Computed values

Crystal  Symmetry  Case  Method  Result
Y2ZrH8  R-3m, No. 166  -  a learned potential, harmonic, on a structure that the potential relaxed and DFT didn't  lowest Γ-point optical phonon frequency from a machine-learned potential (negative if imaginary) 99 1/cm; MLIP highest zone-center phonon frequency without the non-analytical correction 1522 1/cm; lowest cell-doubling zone-boundary phonon frequency (MLIP, imaginary modes shown as negative) 55 1/cm; largest imaginary phonon frequency from a machine-learning potential (given as negative, 0 if none) 0 1/cm; highest phonon frequency from a machine-learned interatomic potential 1601 1/cm; average phonon frequency from a machine-learning interatomic potential 829 1/cm
Y2IClO6  P21212, No. 18  element: I  a learned potential, harmonic, on a structure that the potential relaxed and DFT didn't  lowest Γ-point optical phonon frequency from a machine-learned potential (negative if imaginary) 38 1/cm; MLIP highest zone-center phonon frequency without the non-analytical correction 801 1/cm; lowest cell-doubling zone-boundary phonon frequency (MLIP, imaginary modes shown as negative) 25 1/cm; largest imaginary phonon frequency from a machine-learning potential (given as negative, 0 if none) 0 1/cm; highest phonon frequency from a machine-learned interatomic potential 842 1/cm; average phonon frequency from a machine-learning interatomic potential 363 1/cm
HfBH  R-3m, No. 166  -  PET-MAD, harmonic (on a structure that the potential relaxed and DFT didn't)  lowest Γ-point optical phonon frequency from a machine-learned potential (negative if imaginary) 123 1/cm; MLIP highest zone-center phonon frequency without the non-analytical correction 1358 1/cm; lowest cell-doubling zone-boundary phonon frequency (MLIP, imaginary modes shown as negative) 50 1/cm; largest imaginary phonon frequency from a machine-learning potential (given as negative, 0 if none) 0 1/cm; highest phonon frequency from a machine-learned interatomic potential 1359 1/cm; average phonon frequency from a machine-learning interatomic potential 643 1/cm
Na3LiBe2F8  P21/c  element: Li  a learned potential, harmonic, on a structure that the potential relaxed and DFT didn't  lowest Γ-point optical phonon frequency from a machine-learned potential (negative if imaginary) 68 1/cm; MLIP highest zone-center phonon frequency without the non-analytical correction 894 1/cm; lowest cell-doubling zone-boundary phonon frequency (MLIP, imaginary modes shown as negative) 43 1/cm; largest imaginary phonon frequency from a machine-learning potential (given as negative, 0 if none) 0 1/cm; highest phonon frequency from a machine-learned interatomic potential 977 1/cm; average phonon frequency from a machine-learning interatomic potential 347 1/cm
SrZnO2  Cmcm, No. 63  -  a learned potential, harmonic, on a structure that the potential relaxed and DFT didn't  lowest Γ-point optical phonon frequency from a machine-learned potential (negative if imaginary) 11 1/cm; MLIP highest zone-center phonon frequency without the non-analytical correction 681 1/cm; lowest cell-doubling zone-boundary phonon frequency (MLIP, imaginary modes shown as negative) -40 1/cm; largest imaginary phonon frequency from a machine-learning potential (given as negative, 0 if none) -40 1/cm; highest phonon frequency from a machine-learned interatomic potential 705 1/cm
SrPd2H3  Immm  -  a learned potential, harmonic, on a structure that the potential relaxed and DFT didn't  lowest Γ-point optical phonon frequency from a machine-learned potential (negative if imaginary) 109 1/cm; MLIP highest zone-center phonon frequency without the non-analytical correction 1070 1/cm; lowest cell-doubling zone-boundary phonon frequency (MLIP, imaginary modes shown as negative) 45 1/cm; largest imaginary phonon frequency from a machine-learning potential (given as negative, 0 if none) 0 1/cm; highest phonon frequency from a machine-learned interatomic potential 1139 1/cm; average phonon frequency from a machine-learning interatomic potential 409 1/cm
NBrO2F6  Cmmm, No. 65  -  a learned potential, harmonic, on a structure that the potential relaxed and DFT didn't  lowest Γ-point optical phonon frequency from a machine-learned potential (negative if imaginary) -17 1/cm; MLIP highest zone-center phonon frequency without the non-analytical correction 2441 1/cm; lowest cell-doubling zone-boundary phonon frequency (MLIP, imaginary modes shown as negative) -39 1/cm; largest imaginary phonon frequency from a machine-learning potential (given as negative, 0 if none) -39 1/cm; highest phonon frequency from a machine-learned interatomic potential 2459 1/cm
CsCaN3Cl2  Pnma, No. 62  -  a learned potential, harmonic, on a structure that the potential relaxed and DFT didn't  lowest Γ-point optical phonon frequency from a machine-learned potential (negative if imaginary) -12 1/cm; MLIP highest zone-center phonon frequency without the non-analytical correction 2179 1/cm; lowest cell-doubling zone-boundary phonon frequency (MLIP, imaginary modes shown as negative) 12 1/cm; highest phonon frequency from a machine-learned interatomic potential 2205 1/cm
Ca3MgGe3Si2O14  P321, No. 150  -  a learned potential, harmonic, on a structure that the potential relaxed and DFT didn't  lowest Γ-point optical phonon frequency from a machine-learned potential (negative if imaginary) 78 1/cm; MLIP highest zone-center phonon frequency without the non-analytical correction 1035 1/cm; lowest cell-doubling zone-boundary phonon frequency (MLIP, imaginary modes shown as negative) 52 1/cm; largest imaginary phonon frequency from a machine-learning potential (given as negative, 0 if none) 0 1/cm; highest phonon frequency from a machine-learned interatomic potential 1093 1/cm; average phonon frequency from a machine-learning interatomic potential 436 1/cm
Rb2AgBiBr6  I4/m  element: Rb  PET-MAD, harmonic (on a structure that the potential relaxed and DFT didn't)  lowest Γ-point optical phonon frequency from a machine-learned potential (negative if imaginary) 4 1/cm; MLIP highest zone-center phonon frequency without the non-analytical correction 168 1/cm; lowest cell-doubling zone-boundary phonon frequency (MLIP, imaginary modes shown as negative) -10 1/cm; largest imaginary phonon frequency from a machine-learning potential (given as negative, 0 if none) -10 1/cm; highest phonon frequency from a machine-learned interatomic potential 174 1/cm
NBrO2F4  C2/m  -  a learned potential, harmonic, on a structure that the potential relaxed and DFT didn't  lowest Γ-point optical phonon frequency from a machine-learned potential (negative if imaginary) 47 1/cm; MLIP highest zone-center phonon frequency without the non-analytical correction 2439 1/cm; lowest cell-doubling zone-boundary phonon frequency (MLIP, imaginary modes shown as negative) 32 1/cm; largest imaginary phonon frequency from a machine-learning potential (given as negative, 0 if none) 0 1/cm; highest phonon frequency from a machine-learned interatomic potential 2462 1/cm; average phonon frequency from a machine-learning interatomic potential 393 1/cm
TaMoSn  Pnma  element: Sn  a learned potential, harmonic, on a structure that the potential relaxed and DFT didn't  lowest Γ-point optical phonon frequency from a machine-learned potential (negative if imaginary) 54 1/cm; MLIP highest zone-center phonon frequency without the non-analytical correction 217 1/cm; lowest cell-doubling zone-boundary phonon frequency (MLIP, imaginary modes shown as negative) 37 1/cm; largest imaginary phonon frequency from a machine-learning potential (given as negative, 0 if none) 0 1/cm; highest phonon frequency from a machine-learned interatomic potential 220 1/cm; average phonon frequency from a machine-learning interatomic potential 143 1/cm